Simulation summary

crystal	symmetry	case	functional	result
Sc2RuAl	Fm-3m	-	r2SCAN+rVV10	average volume per atom 17.6 A^3/atom
ZSM-22-type SiGeO4 (TON) with 0 CH2 linkages	-	-	PBE perturbation theory	refractive index 1.509
4H-Ge	P63/mmc	-	r2SCAN+rVV10	ΔHf 0.01 eV per atom
HfO2: monoclinic HfO2 with 2 Al added, and 2 Hf and 1 O removed, structure 3ec0bc	-	-	our DFT code (PBEsol)	E − E_initial 0.22 eV
YAuTe2	R-3m	-	r2SCAN+rVV10	ρ 6.14 g/cm³; decomposition energy ΔEd (compound minus competing phases) 170 meV per atom; cohesive energy of the solid 4.17 eV per atom
CuI doped to 10^18 cm⁻³ with lithium and grown at 150 °C with the anion chemical potential a fraction 0.7 of the way from the anion-poor to the anion-rich limit	-	-	VASP (PBEsol with hybrid band edges)	log10 of the free hole concentration p in cm⁻³ 18.32; acceptor level measured from the valence-band edge 0.150 eV; log₁₀(compensating charge density/cm⁻³) 15.66; μ − μ_sat -0.255 eV
V4RuRh2Pt	Pm	-	r2SCAN	magnetic moment 0.01 μB per atom
(11-1) AcThB2C2 surface	C2/m	-	r2SCAN	workfunction 2.04 eV
Tl2ZrF6	P-3m1	-	HSE06	computed minimum direct band gap 6.29 eV
(100) ScCu3 surface	I4/mmm	-	r2SCAN	workfunction 3.72 eV
stack of Rh3Ag on ruthenium on silver (111) at T = 0 °C	-	-	our DFT code (PBE)	C–O stretch frequency of on-top CO 1993 1/cm
SrCu2Si	P63/mmc	(10-13) surface	r2SCAN+rVV10	specific surface energy 1.20 J/m2
RbNbO3	R3m	-	r2SCAN	computed E_gap 3.05 eV
NaLaSiSe4	Ama2	-	r2SCAN+rVV10	magnetic moment 0.00 μB per atom
Na2Pt2O3	P41212	N_O	the study of a defect (r2SCAN, against HSE06's band edges, with one trapped carrier's self-interaction removed)	ΔHf of the defect at EF = E_VBM + Eg/2 in its most favorable growth limit 0.18 eV; acceptor-related emission peak energy 1.57 eV; classical capture barrier height in the configuration coordinate diagram 1.75 eV
KAlSbH	Pmn21	-	r2SCAN+rVV10	computed minimum direct band gap 2.24 eV